DFT results

a rhombohedral-stacked MoSe$_{2}$ bilayer in the AbA BcB configuration (-4% in-plane biaxial strain, sites labeled bottom to top, uppercase for anions and lowercase for cations) was studied in optB86b-vdW (remark: not checked against measurements; sensitive to the choice of valence shells), where its vertical distance between the nearest atomic planes of adjacent layers equals 3.247 Å.
Within DFT-r2SCAN, an In atom (bonded to 6 O; 3.29 Å from the defect) at an O vacancy (charge 0; the missing O was bonded to 2 In and 1 Ga; nearest metals In at 1.7 Å, In at 1.9 Å, Ga at 2.3 Å, In at 3.3 Å and In at 3.7 Å) in a-In–Ga–Zn–O with cation ratio In:Ga:Zn = 3:1:2 (remark: such values missed their lab check, which had only other elements; a learned potential made the glass; it may ionize in a larger cell) is found to have a ¹¹⁵In C_Q of -117 MHz and an EFG asymmetry parameter η of 0.44.
Within HISS, a dangling bond of Ge3≡Ge• type near the Ge(001)/GeO$_{2}$ interface (1.5 Å into the Ge from interface 2, total charge +1, reaction: Ge-H → bare Ge + H in a nearby bond) (remark: one path at one site in one model; more than one step, with one saddle converged; a carrier stays in the bands, so the reacting atoms have another charge; not checked against measurements) is found to have an activation energy of the forward reaction of 2.03 eV.
the (111) surface of non-polar orthorhombic (Pbcn) HfO2 (with water at a chemical potential of -1.5 eV from a free molecule's energy at 0 K, lowest termination found) was studied in r2SCAN+rVV10 (remark: not checked against measurements), where its water coverage equals 4.2 H2O per nm².